With MACE-MPA-0 (machine-learned potential), we obtain for Cs3RbCl4 (Im-3m) a B0 of 17 GPa.

Calculations on CdMg3SeTeS2 (Pmm2) with PET-MAD-S 1.6 (machine-learned potential) yield a B0 of 49 GPa.

Calculations on AlInGa6Sb8 (F-43m) with PET-OMAD-S+D3(BJ) (machine-learned potential) yield a B0 of 53 GPa.

Calculations on ScHf2ZrN (Cmcm) with PET-OMat-S (machine-learned potential) yield a B0 of 109 GPa.

With PET-OMat-S (machine-learned potential), we obtain for Pt4SiGe (I41/amd) a B0 of 185 GPa.

With MACE-MPA-0 (machine-learned potential), we obtain for Co2Ni3Cu (Cm) a B0 of 183 GPa.

With PBEsol, we obtain for Cs2LiGaH6 (P-3m1) a B0 of 21 GPa.

With PET-OMat-S (machine-learned potential), we obtain for Mo2Co2NiSi4 (P3m1) a B0 of 176 GPa.

Calculations on Cu4SnN4 (P-43m) with PBE yield a B0 of 137 GPa.

Calculations on Ta2C (P-31m) with PBE yield a B0 of 269 GPa.

Calculations on Fe2Ni3 (C2/m) with EAM (force field) yield a B0 of 176 GPa.

With PET-MAD-S 1.6 (machine-learned potential), we obtain for Au3Cu5Sn8 (P2/m) a B0 of 83 GPa.

Calculations on Sn2PbGe8Si3 (Cm) with PET-OMat-S (machine-learned potential) yield a B0 of 52 GPa.

With PBE+D3(BJ), we obtain for SbAs3P4 (P1) a B0 of 40 GPa.

With PET-OMat-S (machine-learned potential), we obtain for SnGe (F-43m) a B0 of 43 GPa.

With PET-OMAD-S (machine-learned potential), we obtain for GaAl3PSbAs2 (Pm) a B0 of 64 GPa.

With SevenNet-l3i5 (machine-learned potential), we obtain for W2GeSi3 (Amm2) a B0 of 223 GPa.

With PBE, we obtain for TiTa2Si6 (C222) a B0 of 172 GPa.

With MACE-MPA-0 (machine-learned potential), we obtain for MnFePdNi3Pt2 (Amm2) a B0 of 198 GPa.

Calculations on Ti2Mo5 (Fmmm) with EAM (force field) yield a B0 of 202 GPa.

Calculations on SnGe2Si3N8 (Pm) with PBEsol yield a B0 of 172 GPa.

With r2SCAN, we obtain for Mg4AsCl5 (P-62m) a B0 of 37 GPa.

With PBEsol, we obtain for Li2NbBiO6 (R-3) a B0 of 127 GPa.

Calculations on La2LuScO6 (R3) with SevenNet-l3i5 (machine-learned potential) yield a B0 of 104 GPa.

Calculations on InGaSeTe (R3m) with SevenNet-0+D3(BJ) (machine-learned potential) yield a B0 of 21 GPa.

With PBEsol, we obtain for ScTaO4 (I-4m2) a B0 of 177 GPa.

Calculations on ZrTiSn2S8 (P2) with MACE-MPA-0+D3(BJ) (machine-learned potential) yield a B0 of 44 GPa.

Calculations on Sn4Te3Se (Pm-3m) with PBE yield a B0 of 43 GPa.

Calculations on Sn3Si (P-4m2) with WC yield a B0 of 49 GPa.

Calculations on La2AlGaO6 (R-3) with SevenNet-l3i5 (machine-learned potential) yield a B0 of 174 GPa.

With PBE, we obtain for NiPb3P4 (I-42m) a B0 of 53 GPa.

With Stillinger-Weber (force field), we obtain for Cd9ZnHg2S12 (Cm) a B0 of 63 GPa.